First-principles data

According to r2SCAN+rVV10 with HSE06 band edges, NaRhO2(10-14) covered by Ag2BaGeS4(110) has a ΔE_v (Ag2BaGeS4 relative to NaRhO2) of 0.314 eV and a ΔE_c (Ag2BaGeS4 relative to NaRhO2) of -1.31 eV.
At the r2SCAN+rVV10 with HSE06 band edges level, BaSnO3(100) covered by BaSrTi2O6(110) [perovskite (100)] shows a ΔE_v (BaSrTi2O6 relative to BaSnO3) of 0.494 eV and a ΔE_c (BaSrTi2O6 relative to BaSnO3) of 1.21 eV.
According to r2SCAN+rVV10 with HSE06 band edges, MgAl2O4(100) covered by Cu3TaS4(100), coincidence cell 2 has a ΔE_v (Cu3TaS4 relative to MgAl2O4) of 3.60 eV and a ΔE_c (Cu3TaS4 relative to MgAl2O4) of -0.821 eV.
According to r2SCAN+rVV10 with HSE06 band edges, CuGaS2(110) covered by rhombohedral GeTe(11-20) has a ΔE_v (GeTe relative to CuGaS2) of 0.782 eV and a ΔE_c (GeTe relative to CuGaS2) of -0.696 eV.